Calculated properties

According to rev-vdW-DF2, hexafluoroacetylacetone (enol) adsorbed on bare TiN(100) (non-dissociative adsorption, θ = 0.86 nm⁻²) (remark: at best metastable, as a reacted form is lower in r2SCAN+rVV10) has a shortest O(adsorbate)-Ti(surface) bond length of 2.02 angstrom.